| formula | symmetry | case | theory | remark | energy relative to the ordered I-4 structure [meV atom⁻¹] |
|---|---|---|---|---|---|
| CaPbHfTiO₆ | P-42c | - | DFT (PBE) | - | 8.318 |
| Mg₂SnSiN₄ | I-42m | - | MACE-MPA-0 (machine-learned potential) | - | 20.13 |
| WZrS4 | P2221 | - | DFT (PBE) | - | -31.95 |
| Ag₂ZnSiSe₄ | C2 | C2 order | r2SCAN+D3(BJ) | doubtful: it includes the strain energy of another functional's geometry | 96.92 |
| mercury thiogallate | P1 | - | DFT (PBEsol) | - | 35.71 |
| SrCaZrTiO₆ | P4/n | - | MACE-MPA-0 (machine-learned potential) | - | 3.126 |
| MgAg₂SiTe₄ | Ama2 | - | DFT (PBE) | doubtful: it includes the strain energy of another functional's geometry | 99.58 |
| Sn₂Ge₅Si | Fmm2 | - | DFT (PBEsol) | - | 20.65 |
| cadmium gallium selenide | Aem2 | - | DFT (PBE) | doubtful: it includes the strain energy of another functional's geometry | 17.61 |
| CuAlSiSe4 | Ama2 | - | DFT (PBE) | - | 131.8 |
| Ag₂GaAlS₄ | Fmm2 | - | DFT (PBEsol) | - | 31.86 |
| AgCuIn₂Se₄ | Aem2 | - | r2SCAN meta-GGA | doubtful: it includes the strain energy of another functional's geometry | 32.33 |